crystal	space group	method	remark	mixing energy relative to CaS and CaTe in the Fm$\bar{3}$m structure [meV atom⁻¹]
Ca$_{4}$Te$_{3}$S	Pm$\bar{3}$m	LDA	doubtful: it includes the strain energy of another functional's geometry	82.18